Q: What does DFT (r2SCAN) give for Ca4ZrTi3Ge4O20 (P-1)?
A: The modulus of rigidity is 62 GPa and the modulus of elasticity is 158 GPa.

Q: What does DFT (r2SCAN) give for CoAl35As36 (P-3m1)?
A: The V/N is 18.0 Å3/atom.